Computed values

Ru(0001) (clean surface), reaction [C2H3O2]* + Ru(acac)2(CO)2 → [C2H3O2]Ru(acac)2(CO)* + CO (Ru(acac)2(CO)2 = bis(acetylacetonato)dicarbonylruthenium) at a full inhibitor layer of acetic acid (bound by AcOH → C2H3O2* + ½ H2; 7.6 per nm²), less one molecule per cell,, A = 1.57 nm² per cell; optB88-vdW//r2SCAN+rVV10 (remark: not checked against measurements; an unconfirmed saddle; the top may be a constrained point on the way into the layer); ETS relative to the separated reactants 1.82 eV; activation energy from the adsorbed state 2.91 eV
amorphous HfO2 with 6.7 OH per nm², reaction O-H* + HfCl4 → O-HfCl3* + HCl at a full inhibitor layer of butyltrihydroxysilane (bound by Si(nBu)(OH)3 + OH* → SiC4H11O3* + H2O; 4.2 per nm²), less one molecule per cell,, 1.19 nm² cell, gas at 10 Pa; transition-state theory on optB88-vdW//r2SCAN+rVV10 (remark: not checked against measurements; from a constrained structure, not a true saddle; one patch of a glass that a learned potential made; the reference layer relaxed to a lower form; the separated products may be too high; with estimated vibrations); log10 of the net turnover frequency in s⁻¹ at 150 °C, neglecting competing reactions -3.7; log10 of the net turnover frequency in s⁻¹ at 250 °C, neglecting competing reactions -0.6; log10 of the net turnover frequency in s⁻¹ at 350 °C, neglecting competing reactions 1.1
bare W(110), HfCl4 adsorbed on a full inhibitor layer of 1,2-ethanedithiol (bound by ethanedithiol → C2H5S2* + ½ H2; 3.4 per nm²), less one molecule per cell,, 1.48 nm² cell, gas at 10 Pa; transition-state theory on r2SCAN+rVV10 (remark: not checked against measurements; with estimated vibrations); log10(equilibrium coverage) of the molecularly adsorbed species at 250 °C, as a fraction of sites and with reactions neglected 0.0
α-cristobalite SiO2(101) with 4.9 OCH3 per nm², reaction OMe* + MoOCl4 → MoOCl4(OMe)* (bound by one of its O in the place of that OMe), 1.63 nm² cell, gas at 10 Pa; transition-state theory on rev-vdW-DF2//r2SCAN+rVV10 (remark: this method missed its lab check on sticking probabilities; an unconfirmed saddle; the product can fall back, so it assumes a further step that takes 1 s; with estimated vibrations); log10 of the net turnover frequency in s⁻¹ at 150 °C, neglecting competing reactions -10.9; log10 of the net turnover frequency in s⁻¹ at 250 °C, neglecting competing reactions -11.3; log10 of the net turnover frequency in s⁻¹ at 350 °C, neglecting competing reactions -11.8; log10 of the net turnover frequency in s⁻¹ at 450 °C, neglecting competing reactions -12.2
Cl(0.5 ML, fourfold hollow)/Cu(100) in a c(2×2) structure, reaction MoO2Cl2 → MoO2Cl2 (which only trades Cl with the surface, and is left with no bond to it), 10 Pa gas pressure, 1.01 nm² cell; transition-state theory on r2SCAN+rVV10 (remark: this method missed its lab check on sticking probabilities; a higher saddle may lie on the way; the saddle may be that of another motion); Arrhenius activation energy for reaction from the adsorbed state (250 °C) 0.62 eV; log10 of the first-order pre-exponential factor for reaction of the adsorbed species in s⁻¹ at 250 °C 11.5; log10 of the forward rate constant from the adsorbed state (s⁻¹) at 250 °C 5.6; log10 of forward reaction events per site per second at 250 °C, disregarding the reverse reaction -3.5
TiN(100) (clean surface), reaction Mo(cht)(CO)3 → C10H7MoO3* + H* (by C-H scission, on the surface's metal atoms; Mo(cht)(CO)3 = tricarbonyl(cycloheptatriene)molybdenum) at a full inhibitor layer of pyridine (bound by pyridine → C5H4N* + ½ H2; 4.5 per nm²), A = 1.78 nm² per cell; r2SCAN+rVV10; length of the reacting C–H bond in the transition-state structure 1.43 Å; length of the reacting H–Ti bond in the transition-state structure 2.50 Å; length of the reacting C–Ti bond in the transition-state structure 2.29 Å
SiC (4H polytype, (0001) surface, one H bound to each top Si), reaction Si-H* + MoF6 → Si-F* + MoHF5, A = 0.98 nm² per cell; optB88-vdW//r2SCAN+rVV10 (remark: r2SCAN+rVV10 missed its lab check on barriers; an electron probably moves on adsorption; on the hexagonally stacked one of this polytype's two terraces); activation energy from the adsorbed state 1.36 eV
amorphous Al2O3 with 7.2 OH per nm², reaction [C8H11O2Si]* + Mo(CO)6 → [C8H11O2Si]Mo(CO)5* + CO at a full inhibitor layer of trimethoxy(phenyl)silane (bound by SiPh(OMe)3 + H* → SiC8H11O2* + CH4O; 1.8 per nm²), less one molecule per cell,, 1.11 nm² cell, gas at 10 Pa; transition-state theory on ωB97M-V//r2SCAN+rVV10 (remark: not checked against measurements; one patch of a glass that a learned potential made; the slab has a lower form; with estimated vibrations); log10 of the net turnover frequency in s⁻¹ at 150 °C, neglecting competing reactions -7.8; log10 of the net turnover frequency in s⁻¹ at 250 °C, neglecting competing reactions -6.5; log10 of the net turnover frequency in s⁻¹ at 350 °C, neglecting competing reactions -5.5
Mo(110) (clean surface), reaction Si(OH)(OtBu)3 → Si(OtBu)3* + OH* (Si(OH)(OtBu)3 = tris(tert-butoxy)(hydroxy)silane) at a full inhibitor layer of aniline (bound by aniline → C6H6N* + ½ H2; 2.6 per nm²), 10 Pa gas pressure, 1.54 nm² cell; transition-state theory on optB88-vdW//r2SCAN+rVV10 (remark: not checked against measurements; an unconfirmed saddle; the inhibitors move aside, over an unknown barrier; with estimated vibrations); log10 of the forward rate constant from the adsorbed state (s⁻¹) at 250 °C -19.1